HSE06 gives Rh on Ti's site in rutile TiO2 (space group P42/mnm) (net spin 2 μB at charge +1 and 1 μB at charge 0, in a metastable form at charge +1 and 0) (remark: depends on the cell's size; the host also self-traps holes; such barriers missed their lab check, and real ones can be far lower) a classical barrier for hole capture at charge state 0 (configuration-coordinate diagram) of 0.01 eV and a nonradiative hole capture barrier in the Marcus approximation, charge state 0 before capture of 0.00 eV.
r2SCAN gives interstitial H next to interstitial O in monoclinic HfO2 (space group P21/c) (net spin 1 μB at charge -2 and 0 μB at charge -3, in a metastable form at charge -2) (remark: one charge is never the lowest (negative U); the pair isn't bound at some charges; the host also self-traps holes; such barriers missed their lab check, and real ones can be far lower) a classical barrier for hole capture at charge state -3 (configuration-coordinate diagram) of 0.26 eV and a nonradiative hole capture barrier in the Marcus approximation, charge state -3 before capture of 0.04 eV.
r2SCAN gives the Mg_Si–Si_C pair in 4H-SiC (on the quasi-cubic site of C and the quasi-cubic site of Si, net spin 1 μB at charge +3 and 2 μB at charge +2) (remark: it has rearranged away from the named sites; one charge is never the lowest (negative U); one vibration describes it poorly; such barriers missed their lab check, and real ones can be far lower) a classical electron capture barrier at charge +3 from the configuration coordinate diagram of 2.09 eV, a Marcus barrier for electron capture in charge state +3 of 0.66 eV and a nonradiative hole capture barrier in the Marcus approximation, charge state +2 before capture of 0.04 eV.
r2SCAN predicts that Ca_Ga in β-Ga2O3 (Ga site type: 6 × O at mean 2.00 Å, spin polarization 1 μB at q = 0 and 0 μB at q = -1) (remark: the host also self-traps holes; from an extrapolated curve; such barriers missed their lab check, and real ones can be far lower) has a classical barrier for hole capture at charge state -1 (configuration-coordinate diagram) of 0.02 eV and a nonradiative hole capture barrier in the Marcus approximation, charge state -1 before capture of 0.02 eV.